Simulation summary

r²SCAN+rVV10 gives MgAs2 in P21/c an elastic stiffness constant C44 of 10.8 GPa, an elastic stiffness constant C55 of 21.5 GPa, an elastic stiffness constant C66 of 22.5 GPa, an elastic stiffness constant C15 of -1.0 GPa, an elastic stiffness constant C25 of 4.1 GPa and an elastic stiffness constant C35 of -0.2 GPa.

r²SCAN+U predicts that trigonal AgFeCr2O8 in P-3m1 has an Ag 4d electron count per atom (filled states) of 9.9, a DOS-weighted average of E − E_VBM over occupied Ag 4d states of -1.00 eV, a Fe 3d electron count per atom (filled states) of 5.6, a DOS-weighted average of E − E_VBM over occupied Fe 3d states of -6.43 eV, a Cr 3d electron count per atom (filled states) of 3.9 and a DOS-weighted average of E − E_VBM over occupied Cr 3d states of -4.40 eV.